First-principles data

r2SCAN meta-GGA gives famatinite-type In₀.₇₅Ga₀.₂₅As (-3% uniaxial strain along [001]) a mean atomic volume of 27 Å3/atom. r2SCAN+D3(BJ) predicts that Sb₂Ga₂SSe₅ (P3̄m1) has a ρ of 5.678 g/cm3, an average nearest-neighbor distance ⟨dNN⟩ of 2.668 angstrom, a lattice parameter along the a axis of 3.812 angstrom and an average of the 6 shortest interatomic distances from the Sb site of 2.803 angstrom.